Calculated properties

MS-PBEl predicts that a free-standing 2D crystal of manganese nickel sulfide MnNiS₄ (C2/m) (2L) has a maximum atom-resolved spin moment of 2.943 Bohr magnetons. optPBE-vdW predicts that intermetallic Zr₈CrFe₂Pt (C222) (remark: doubtful: it includes the strain energy of another functional's geometry) has a ΔHf of -0.2 eV per atom.